Computed values

amorphous indium gallium zinc oxide with an atomic ratio of In:Ga:Zn = 4:1:1, Ga atom (bonded to 4 O; 3.03 Å from the defect) at interstitial H (charge -1; as a hydroxyl; nearest metals In at 2.4 Å, In at 2.4 Å, In at 2.5 Å, In at 2.9 Å and Ga at 3.0 Å) by HSE06 on r2SCAN geometries (remark: such values missed their lab check; a learned potential made the glass; metals trap two of the electrons, and in HSE06 such forms are almost never as stable as charge +1; includes a lasting rearrangement of the glass) → quadrupole coupling C_Q of ⁷¹Ga 6.2 MHz
amorphous indium gallium zinc oxide with an atomic ratio of In:Ga:Zn = 3:1:2, Ga atom (bonded to 4 O; 3.80 Å from the defect) at an O vacancy holding two H (charge 0; as two H on metals; the missing O was bonded to 1 In, 1 Ga and 2 Zn; nearest metals Zn at 1.9 Å, Ga at 1.9 Å, Zn at 2.2 Å, In at 2.8 Å and Ga at 3.4 Å) by LAK on r2SCAN geometries (remark: such values missed their lab check; a learned potential made the glass) → quadrupole coupling C_Q of ⁷¹Ga 11.2 MHz
amorphous indium gallium zinc oxide with an atomic ratio of In:Ga:Zn = 1:3:2, Ga atom (bonded to 4 O; 3.73 Å from the defect) at interstitial H (charge -1; as H on metal; nearest metals Zn at 1.7 Å, Zn at 1.7 Å, Ga at 2.8 Å, Ga at 3.0 Å and Ga at 3.4 Å) by r²SCAN (remark: such values missed their lab check; a learned potential made the glass; usually not the lowest form at this charge) → quadrupole coupling C_Q of ⁷¹Ga 15.8 MHz, field-gradient asymmetry η 0.53
amorphous phase of InGaZnO4 (3 K/ps quench), Ga atom (bonded to 4 O; 2.91 Å from the defect) at an O vacancy holding two H (charge 0; as two H on metals; the missing O was bonded to 2 In and 1 Ga; nearest metals Ga at 1.9 Å, In at 2.0 Å, In at 2.5 Å, Zn at 3.1 Å and Ga at 3.4 Å) by HSE06 on r2SCAN geometries (remark: such values missed their lab check; a learned potential made the glass; the sign means little, as η is near 1) → quadrupole coupling C_Q of ⁷¹Ga -25.0 MHz
amorphous Ga-Zn oxide (Ga:Zn = 2:1), Ga atom (neighbours O at 1.86, 1.90 and 1.99 Å; H at 1.57 Å; nearest metal Ga at 3.06 Å; 1.57 Å from the defect) at an O vacancy holding two H (charge 0; as two H on metals; the missing O was bonded to 3 Ga; nearest metals Ga at 1.6 Å, Ga at 2.2 Å, Ga at 3.1 Å, Zn at 3.2 Å and Ga at 3.3 Å) by LAK on r2SCAN geometries (remark: such values missed their lab check; a learned potential made the glass) → quadrupole coupling C_Q of ⁷¹Ga -21.6 MHz, field-gradient asymmetry η 0.87
amorphous In-Ga-Zn oxide (In:Ga:Zn = 2:2:1), Ga atom (bonded to 4 O; 2.69 Å from the defect) at interstitial H (charge +1; as a hydroxyl; nearest metals Ga at 2.4 Å, In at 2.5 Å, Ga at 2.7 Å, Ga at 2.8 Å and In at 3.2 Å) by LAK on r2SCAN geometries (remark: such values missed their lab check; a learned potential made the glass) → quadrupole coupling C_Q of ⁷¹Ga 12.1 MHz
amorphous indium gallium zinc oxide with an atomic ratio of In:Ga:Zn = 1:1:2, Ga atom (bonded to 4 O at 1.81 to 1.87 Å), quenched, defect-free, sample ID 1 by r²SCAN (remark: such values missed their lab check; a learned potential made the glass) → quadrupole coupling C_Q of ⁷¹Ga -10.3 MHz, field-gradient asymmetry η 0.74
amorphous GaZnO_x (Ga/Zn = 5/1), Ga atom (bonded to 4 O; to 5 O without the defect; 2.03 Å from the defect) at an O vacancy holding one H (charge +1; as H on metal; the missing O was bonded to 3 Ga; nearest metals Ga at 1.8 Å, Ga at 2.0 Å, Ga at 2.0 Å, Zn at 3.2 Å and Ga at 3.4 Å) by HSE06 on r2SCAN geometries (remark: such values missed their lab check; a learned potential made the glass; includes a lasting rearrangement of the glass) → quadrupole coupling C_Q of ⁷¹Ga 19.4 MHz